First-principles data

wurtzite zinc(II) selenide (P63mc) was studied in PBE+D3(BJ), where its energy relative to the zinc blende structure equals 5.19 meV/atom. boron phosphide (BP) (P63/mmc) was studied in PW91 (remark: doubtful: it includes the strain energy of another functional's geometry), where its energy relative to the zinc blende structure equals 1224 meV/atom. Within SevenNet-0+D3(BJ) (machine-learned potential), B1 cadmium(II) sulfide is found to have an energy relative to the zinc blende structure of 39.42 meV/atom.